Simulation summary

Task: estimate the MACE-MPA-0 (machine-learned potential) result for Bi$_{2}$S$_{3}$O$_{10}$ (C2/c).
Answer: bulk modulus 33 GPa

Task: estimate the r2SCAN result for Fe2Pt3Pd7 (C2/m).
Answer: formation energy -0.2 eV/atom

Q: What does PBEsol give for Na$_{2}$AgCoCl$_{6}$ (P-3m1)?
A: The density is 2.869 g/cm³, the mean distance to the nearest neighbour is 2.402 Å, the lattice constant a is 6.567 Å, the lattice constant c is 6.592 Å and the mean distance from the Na site to its 9 nearest neighbours is 3.170 Å.

Task: estimate the HSE12 result for BeZn$_{2}$Te$_{2}$Se (Cm).
Answer: calculated smallest direct gap 2.647 eV

Task: estimate the r2SCAN result for Sn5Ge10Pb (P3m1) (+2% biaxial strain in the (0001) plane, other dimensions held).
Answer: mean distance to the nearest neighbour 2.591 Å, shortest distance from Ge to its first shell of neighbours 2.458 Å and longest distance from Ge to its first shell of neighbours 2.777 Å

Task: estimate the PBEsol result for InGaCrAlO$_{6}$ (R3) (FM configuration).
Answer: lattice constant a 5.076 Å, lattice constant c 13.42 Å, density 5.981 g/cm³ and mean distance to the nearest neighbour 1.940 Å

Task: estimate the TM result for ZrTaNbMoS$_{8}$ (Pmm2) (remark: doubtful: a missing or small moment may come from starting with too little spin, or none).
Answer: density of states within about 0.4 eV of the Fermi level 0.518 states/eV per atom and largest spin moment on one atom 0.001 μB

Task: estimate the PET-OMAD-S (machine-learned potential) result for L11 PtCu (biaxial ε$_{∥}$ = +0.8%, (10-10) plane).
Answer: volume 14 Å³/atom

Task: estimate the r2SCAN result for Ti$_{6}$NbAl$_{5}$ (P2/m) (under an applied pressure of 8 GPa).
Answer: lattice constant a 4.651 Å, lattice constant b 5.836 Å, lattice constant c 6.863 Å, density 4.625 g/cm³, mean distance to the nearest neighbour 2.725 Å and shortest distance from Nb to its first shell of neighbours 2.740 Å

Q: What does BEEF-vdW give for UNi$_{5}$ (F-43m) (biaxial ε$_{∥}$ = +4.5%, (111) plane)?
A: The volume is 14 Å³/atom.

Task: estimate the r2SCAN+D3(BJ) result for Hf$_{4}$Pd$_{4}$BiSb$_{3}$ (Fmm2).
Answer: density 10.60 g/cm³, mean distance to the nearest neighbour 2.740 Å, lattice constant a 6.073 Å, lattice constant b 8.622 Å, lattice constant c 20.52 Å and mean distance from the Pd site to its 9 nearest neighbours 2.813 Å

Task: estimate the HSE06 result for MnPtZn2 (P4/mmm) (at 2.5 GPa).
Answer: volume 15 Å³/atom

Q: What does PBEsol give for BaSiF$_{6}$ (R-3) (in the unit cell of SrSiF$_{6}$)?
A: The mean electron effective mass is 0.53 m_e.

Q: What does r2SCAN+D3(BJ) give for Kr (Fm-3m)?
A: The volume is 46 Å³/atom.

Q: What does PBEsol give for LiScTaCoCu2Al3 (Pm) (-0.8% biaxial strain in the (001) plane)?
A: The calculated band gap is 0.0 eV.

Q: What does PET-OMAD-S (machine-learned potential) give for ordered Cd$_{0.6}$Hg$_{0.4}$Te (Imm2) (remark: without LO-TO splitting)?
A: The highest zone-center phonon frequency is 151 cm-1.

Q: What does PET-MAD-S 1.6 (machine-learned potential) give for NaRa2ReO6 (Fm-3m)?
A: The volume is 15 Å³/atom.

Q: What does r2SCAN give for NbTa3C2 (C2/m) (+3% biaxial strain in the (001) plane, other dimensions held)?
A: The mean distance to the nearest neighbour is 2.201 Å, the shortest distance from Nb to its first shell of neighbours is 2.204 Å and the longest distance from Nb to its first shell of neighbours is 2.241 Å.

Task: estimate the r2SCAN+rVV10 result for Cu$_{2}$NiSn (P4/mmm) (uniaxial [110] strain of -3%).
Answer: density of states within about 0.2 eV of the Fermi level 0.395 states/eV per atom, mean Fermi velocity 7.736 10⁵ m/s and uniaxial stress, positive in tension -6.896 GPa

Task: estimate the r2SCAN result for Ta$_{3}$ZnN (Cmcm).
Answer: longest distance from Zn to its first shell of neighbours 2.730 Å

Q: What does rVV10 give for Sc4WMn5 (P4/mmm) (spins ferromagnetic) (remark: doubtful: it includes the strain energy of another functional's geometry)?
A: The formation energy is 0.1 eV/atom.

Task: estimate the PBEsol result for TiFePd$_{2}$ (I4/mmm).
Answer: bulk modulus 191 GPa

Q: What does DD-RSH-CAM give for Rb$_{2}$SiSb$_{2}$ (Ibam)?
A: The calculated smallest direct gap is 1.678 eV.

Task: estimate the r2SCAN+SOC result for Pd4Ge (P4/nbm) (on the lattice of Au4Ge).
Answer: calculated band gap 0.0 eV